amorphous SiO2 film surface with an areal OH density of 4.1/nm², reaction O-[C2H6ClSi]* + MoO2Cl2 → O-MoOCl2(O[C2H6ClSi])* at a full inhibitor layer of dichlorodimethylsilane (bound by SiMe2Cl2 + H* → SiC2H6Cl* + HCl; 2.8 per nm²), 1.45 nm² surface unit cell
functional: r2SCAN+rVV10
remark: one patch of a glass that a learned potential made; the slab has a lower form
shorter reacting Si–O bond distance at the saddle point: 1.85 Å
larger reactive Si-O separation at the transition state: 1.91 Å
interatomic distance between the reacting molybdenum and oxygen atoms at the transition state: 2.25 Å

isolated neutral Ar–Pb atom pair, lowest-energy electronic solution found, head-on encounter, energy as E_CM
functional: scalar-relativistic ωB97M-V
remark: not checked against measurements
turning-point distance for a collision energy of 300 eV: 0.882 Å
turning-point distance for a collision energy of 1000 eV: 0.634 Å
turning-point distance for a collision energy of 3000 eV: 0.4426 Å

Ir(111) surface with a 1/4 ML (2×2) oxygen overlayer in fcc hollow sites, surface Ir atom (bonded to 9 Ir, and to C of the adsorbate; 1.1 Å below the adsorbate-free surface's top heavy atom) beside intact adsorbed CoCp(CO)2, surface concentration Γ = 0.98 nm⁻²
functional: r2SCAN on r2SCAN+rVV10 geometries
remark: partly dissociated, with a bond stretched by over 18%; at best metastable, as a reacted form is lower; a bond of the surface opens
initial-state Bader charge of Ir (no core hole): 0.07 e
Bader charge of Ir with the core hole (hole charge included): -0.10 e

aqueous In-N scission with HCl as the etching species (In(OH)2(H2O)-NH2 cluster for InN), 3 extra explicit H2O, [preassociated etchant] = 1 M, via initial coordination of the entering group to the metal
functional: r2SCAN-D4/SMD//B3LYP-D4
remark: this method missed its lab check; includes the metal's uptake of water; the metal may hold too few waters
G_rel of the reactant complex (RC) at 25 °C, with the infinitely separated reactants set to zero: -48.6 kJ/mol
free energy of the In–Cl bond-forming transition state TS1 relative to the isolated reactants at 25 °C: -40.0 kJ/mol
ΔG(INT) relative to isolated reactants (bond unbroken, new metal-bound group other than H₂O, T = 25 °C): -73.4 kJ/mol
Gibbs free energy of TS2 (In–N bond cleavage) relative to the separated reactants at 25 °C: -26.0 kJ/mol
G(product complex) − G(separated reactants) at 25 °C: -54.0 kJ/mol